The (10-10) surface of HfAuAl (P-62m) (11.7 Å film) was studied in PBEsol, where its E_vac − EF equals 4.0 eV.